Calculated properties

NiPd$_3$Se$_6$ in No. 146, sulfur substituting for selenium (site 1 of 2), substituted fraction x = 1/24
functional: mBEEF
remark: doubtful: it includes the strain energy of another functional's geometry
substitutional energy: 0.11 eV

γ2-Mn5Al8 in R3m, Ru substituting for Al (next to 8 Al and 3 Mn), 1 in 16
functional: HSE06
substitutional energy: -1.91 eV

Hg$_3$AsS$_4$Br in No. 186, thallium substituting for mercury, substituted fraction x = 1/12
functional: HSE06
remark: doubtful: it includes the strain energy of another functional's geometry
substitutional energy: 0.65 eV

Pt$_2$Hf$_2$Se$_3$Te$_5$ in No. 1, vanadium substituting for platinum (site 2 of 2), substituted fraction x = 1/4
functional: SevenNet-l3i5 (machine-learned potential)
remark: doubtful: it includes the strain energy of another functional's geometry
substitutional energy: 0.04 eV

HgCd$_7$S$_7$Se in No. 8, gallium substituting for cadmium (site 4 of 5), substituted fraction x = 1/14
functional: r2SCAN
substitutional energy: 0.93 eV

full-Heusler AlCo$_2$Mn, iron substituting for cobalt, substituted fraction x = 1/16
functional: MACE-MPA-0 (machine-learned potential)
substitutional energy: 0.35 eV

InCa$_3$Na$_3$P$_4$ in No. 186, strontium substituting for sodium, substituted fraction x = 1/12
functional: PBEsol
substitutional energy: -0.29 eV

LaCN$_2$F in No. 63, lutetium substituting for lanthanum, substituted fraction x = 1/6
functional: MACE-MPA-0 (machine-learned potential)
substitutional energy: 0.71 eV